First-principles data

Q: What does transition-state theory on optB88-vdW//r2SCAN+rVV10 give for (cyclopentadienyl)tris(dimethylamido)hafnium adsorbed on a full inhibitor layer of methanesulfonic acid (bound by MeSO3H → CH3SO3* + ½ H2; 5.4 per nm²), less one molecule per cell, on Cu (111), bare (supercell area 1.48 nm², p_gas = 10 Pa) (remark: not checked against measurements; the reference layer relaxed to a lower form; with estimated vibrations)?
A: The log10 θ_mol,eq (fractional, non-reactive) at 250 °C is -6.0.

Task: estimate the transition-state theory on HSE06-D3(BJ)//r2SCAN+rVV10 result for H2 adsorbed on non-crystalline Ta2O5 with 4.7 OH nm⁻², on which O-H* + MoO2Cl2 → O-MoO2Cl* + HCl has taken place (supercell area 1.27 nm², p_gas = 10 Pa) (remark: not checked against measurements; one patch of a glass that a learned potential made; the precursor's own reaction is doubtful; the reference surface relaxed to a lower form; the slab has a lower form).
Answer: log10 θ_mol,eq (fractional, non-reactive) at 250 °C -7.6